Calculated properties

- TiZr2HfO8 in No. 111, (100)-plane biaxial strain: +1%: HSE06 calculated smallest direct gap 5.107 eV
- Ge2N2O in No. 36: r2SCAN static dielectric constant 7.1
- GaKO2 in No. 164: PBEsol elastic constant C33 278.5 GPa, elastic constant C44 37.85 GPa, Poisson's ratio (Hill average) 0.283, longitudinal speed of sound in a polycrystal 6.355 km/s, transverse speed of sound in a polycrystal 3.493 km/s, elastic Debye temperature 503.7 K
- Cu4Zn5 in No. 139, P = 8 GPa: r2SCAN+D3(BJ) calculated band gap 0.00 eV
- CsCl-type CdSr: PET-OMAD-S (machine-learned potential) longitudinal speed of sound in a polycrystal 3.102 km/s, transverse speed of sound in a polycrystal 1.801 km/s, elastic Debye temperature 189.0 K
- BaCaAu2P2 in P-3m1: r2SCAN lowest optical phonon at the zone centre (negative if imaginary) 56.38 cm⁻¹
- ScTaAg8 in P4/m: r2SCAN formation energy 0.08 eV/atom
- ordered In0.5Al0.5Sb in No. 115: r2SCAN (remark: without LO-TO splitting) highest zone-center phonon 322 cm-1